DFT results

MnV4Co2Pd [I4/mmm], on the lattice of MnFe4Co2Pd by DFT (PBEsol) -> electronic DOS in a window of about ±0.2 eV centered on the Fermi energy 1.227 states/eV per atom, spin polarisation in the vicinity of the Fermi level 23.84 %, max. atomic spin moment m<sub>s</sub> 1.178 Bohr magnetons
Al<sub>3</sub>Au<sub>3</sub>ScZr<sub>2</sub> [Amm2], -1% biaxial strain in the (001) plane by r2SCAN-L -> electronic DOS in a window of about ±0.2 eV centered on the Fermi energy 0.395 states/eV per atom, E(ε) − E(0) 2.523 meV per atom, mean in-plane normal stress in the tension-positive convention -2.092 GPa
AlBGa<sub>3</sub>Sb<sub>5</sub> [R3m] by DFT (PBEsol) -> electronic DOS in a window of about ±0.2 eV centered on the Fermi energy 0.035 states/eV per atom
AuGe<sub>4</sub> [Ccce], +2.4% biaxial strain in the (010) plane, other dimensions held by optB88-vdW -> electronic DOS in a window of about ±0.2 eV centered on the Fermi energy 0.429 states/eV per atom
Co<sub>4</sub>CrGa<sub>3</sub> [P4/mmm], at 4 GPa by DFT (r2SCAN) -> electronic DOS in a window of about ±0.2 eV centered on the Fermi energy 0.401 states/eV per atom, spin polarisation in the vicinity of the Fermi level 55.43 %, max. atomic spin moment m<sub>s</sub> 1.765 Bohr magnetons, orbital moment m<sub>orb</sub> of the most strongly magnetic element -0.004 Bohr magnetons
Se<sub>2</sub>Te<sub>4</sub>V<sub>3</sub> [P3m1] by HSE06+D3(BJ) -> electronic DOS in a window of about ±0.2 eV centered on the Fermi energy 0.123 states/eV per atom, spin polarisation in the vicinity of the Fermi level 40.80 %, max. atomic spin moment m<sub>s</sub> 1.379 Bohr magnetons
BrClCrFIn [Pmm2], spins ferromagnetic by DFT (PBEsol) -> electronic DOS in a window of about ±0.2 eV centered on the Fermi energy 0.169 states/eV per atom, spin polarisation in the vicinity of the Fermi level 99.45 %, max. atomic spin moment m<sub>s</sub> 3.436 Bohr magnetons
Cd<sub>2</sub>Fe<sub>3</sub>Ga [P4/mmm] by DFT (r2SCAN) (remark: doubtful) -> electronic DOS in a window of about ±0.2 eV centered on the Fermi energy 0.453 states/eV per atom, spin polarisation in the vicinity of the Fermi level -42.53 %
AgTi [R-3m] by DFT (r2SCAN) -> electronic DOS in a window of about ±0.2 eV centered on the Fermi energy 1.329 states/eV per atom, mean Fermi speed 3.231 10⁵ m/s, ΔE relative to P4/mmm 67.17 meV per atom
WY<sub>2</sub> [I4/mmm], at 8 GPa by AM05 -> electronic DOS in a window of about ±0.2 eV centered on the Fermi energy 1.215 states/eV per atom, mean Fermi speed 3.454 10⁵ m/s
Pt<sub>2</sub>ScSn [Cmcm] by DFT (r2SCAN) (remark: doubtful) -> electronic DOS in a window of about ±0.2 eV centered on the Fermi energy 0.368 states/eV per atom
Fe<sub>3</sub>Ni<sub>2</sub>Pd<sub>2</sub>Pt [Amm2], -0.5% biaxial strain in the (010) plane by DFT (PBEsol) -> electronic DOS in a window of about ±0.2 eV centered on the Fermi energy 0.802 states/eV per atom, spin polarisation in the vicinity of the Fermi level -60.70 %, max. atomic spin moment m<sub>s</sub> 2.970 Bohr magnetons
Ca2Pt2GaSn3 [Cm] by DFT (PBEsol) -> electronic DOS in a window of about ±0.2 eV centered on the Fermi energy 0.324 states/eV per atom
AgNiSn<sub>2</sub> [P2<sub>1</sub>/m] by HSE12s -> electronic DOS in a window of about ±0.2 eV centered on the Fermi energy 0.292 states/eV per atom
Ir<sub>6</sub>NbTa [P-6m2], +4.5% biaxial strain in the (0001) plane by hybrid DFT (HSE06) -> electronic DOS in a window of about ±0.2 eV centered on the Fermi energy 0.311 states/eV per atom
Co2AlGe [Fm-3m] by BEEF-vdW -> electronic DOS in a window of about ±0.2 eV centered on the Fermi energy 0.352 states/eV per atom, mean Fermi speed 5.446 10⁵ m/s, spin polarisation in the vicinity of the Fermi level 47.31 %, G<sub>Hill</sub> 78.88 GPa, Young's modulus (Voigt–Reuss–Hill average) 204.7 GPa, elastic modulus C<sub>11</sub> 249.7 GPa